DFT results

crystal & system & theory & remark & result \\
\hline
ZrBr4-adsorbed hydroxylated α-Al2O3 (0001) surface, 15.3 bridging OH groups/nm² & coverage 0.73 per nm², intact & ωB97M-V//r2SCAN+rVV10 & not checked against measurements & energy of adsorption, negative when adsorption is favorable -2.99 eV \\
cyclo[C(CH2CH3)CH2CH2CH2CH] adsorbed on Rh(111) & - & RPBE//rev-vdW-DF2 & the same calculation in rev-vdW-DF2 missed its lab check & E_ad (negative = bound) 0.39 eV; formation energy referenced to gas-phase CH4 and H2 7.18 eV \\